Computed values

Task: estimate the DFT-HSE06 result for C on Si's site near the interface of SiO2 on the polar faces of 4H-SiC (5.2 Å into the amorphous SiO2 from interface 2, the C face, (000-1), of 4H-SiC against SiO2, at a site bonded to 4 O) (remark: one site in one model; one charge is only metastable; this method missed its lab check).
Answer: transition level above valence band of 4H-SiC (+1/0) -0.28 eV, transition level below conduction band of 4H-SiC (+1/0) 3.42 eV, transition level above valence band of amorphous SiO2 (+1/0) 1.88 eV, transition level below conduction band of amorphous SiO2 (+1/0) 5.60 eV, transition level above valence band of 4H-SiC (0/-1) 5.39 eV and transition level below conduction band of 4H-SiC (0/-1) -2.26 eV